Q: What does r2SCAN on r2SCAN+rVV10 geometries give for a surface Hf atom (bonded to 6 O, and to 2 O of the adsorbate; 3.1 Å below the adsorbate-free surface's top heavy atom) beside reacted tBuCOOH (split into C5H9O2 (on Hf) and H (on O)) on amorphous HfO<sub>2</sub> with 6.7 OH groups/nm² (coverage 0.84 per nm²) (remark: one small patch, and a learned potential made the glass; other products may be lower)?
A: The initial-state Bader charge of Hf (no core hole) is 2.67 e and the Bader charge of Hf with the core hole (hole charge included) is 2.81 e.